Computed values

PBE0-D3(BJ)//ωB97X-D3(BJ) gives the gas-phase dissociative electron attachment e⁻ + SiCl2(NEtMe) → SiCl(NEtMe) + Cl⁻ (remark: not checked against measurements) an Eth (thermochemical, 0 K) of -0.67 eV.
CCSD(T)//ωB97X-D3(BJ) gives Br⁻ production by DEA to gas-phase GaHBr with GaH as the neutral fragment (remark: not checked against measurements) an Eth (thermochemical, 0 K) of -0.99 eV.
ωB97M-V//ωB97X-D3(BJ) gives the gas-phase dissociative electron attachment e⁻ + ZrCl4(OH2) → ZrCl4⁻ + H2O (remark: not checked against measurements) an Eth (thermochemical, 0 K) of -1.05 eV.
r2SCAN-D4//ωB97X-D3(BJ) predicts that the gas-phase dissociative ionization e⁻ + HfCp2(OH) → HfCp(OH) + Cp⁺ + 2 e⁻ (remark: not checked against measurements) has an Eth (thermochemical, 0 K) of 12.57 eV.